Computed values

[r2SCAN] tetragonal V5Si3(1 0 1): surface energy per unit area = 2.45 J m⁻²
[r2SCAN+rVV10] xenotime-type HoAsO4: V/N = 12.8 Å3/atom
[r2SCAN] GeWO4 (Cc, #9): bulk modulus K = 73 GPa
[r2SCAN, Reuss's bound at 300 K] Ta4Ag3Al4C2 (P-3m1, #164): bulk modulus (Reuss bound) at room temperature calculated with r²SCAN = 144.2 GPa
[r2SCAN] W4ReSi10 (I4/m, #87): total magnetic moment per atom = 0.00 μ_B/atom
[r2SCAN+U] Ba6Cr5VO24 (P21/m), (001) surface, on: anion: E_ads(H) on an anion = -2.89 eV
[r2SCAN] Mo3Pt2N (P4132, #213): formation energy from the elements = -0.41 eV/atom
[r2SCAN] Fe5Co4 (I4/mmm, #139): density = 8.29 g cm⁻³, energy above the lowest-energy combination of other phases = 6 meV/atom, cohesive energy (E_coh) = 4.89 eV/atom, N(EF) = 0.33 per eV per atom
[r2SCAN+rVV10, without spin-orbit coupling, over all directions] Ac3CuSiSe7 (P63, #173): conduction-band effective mass = 0.75 m0
[RPA, on RPBE's structures] Zn3MoN4(1 0 0) (P-43m, #215), sites: 1: H adsorption energy (RPA) = -0.37 eV
[r2SCAN+rVV10] SrZrRu3Sn2 (P4/nmm, #129): formation energy from the elements = -0.49 eV/atom
[r2SCAN+U] LaAg8Mn7F48 (P1) (remark: the magnetic order is undecided): total magnetic moment per atom = 0.19 μ_B/atom
[r2SCAN] MnGa4Al (I4/mcm, #140): total magnetic moment per atom = 0.00 μ_B/atom
[r2SCAN+rVV10] bytízite (Cu3SbSe3), (2 1 0) surface: surface energy per unit area = 0.40 J m⁻²
[PBEsol] Zr11C10O2 (P-3m1, #164): formation energy from the elements = -1.22 eV/atom
[r2SCAN] Th6Pd16In7 (Fm-3m, #225): V/N = 20.1 Å3/atom